Simulation summary

HSE gives a Ca substitutional on Al complexed with a Cl substitutional on O (Ca_Al–Cl_O) in α-alumina [R-3c, No. 167] (charge +2, spin 1, about C1 symmetry, nucleus: Al with 6 O at 1.78 to 2.24 Å, 2.24 Å from the atom with the most spin) (remark: the isotropic part lacks core polarization) an aluminum-27 A-tensor principal value closest to zero of -10.2 MHz, a ²⁷Al principal hyperfine constant Aii (middle in magnitude) of -10.7 MHz and a largest-magnitude principal value of the ²⁷Al hyperfine tensor of -11.0 MHz. HSE gives a S substitutional on N complexed with a Ti substitutional on Al (S_N–Ti_Al) in 2H-aluminum nitride (charge +1, spin 1/2, about Cs symmetry, nucleus: Al with 4 N at 1.86 to 1.91 Å, 3.26 Å from the atom with the most spin, mean of 2 alike) (remark: the isotropic part lacks core polarization) an aluminum-27 A-tensor principal value closest to zero of 3.70 MHz, a ²⁷Al principal hyperfine constant Aii (middle in magnitude) of 4.36 MHz and a largest-magnitude principal value of the ²⁷Al hyperfine tensor of 6.30 MHz.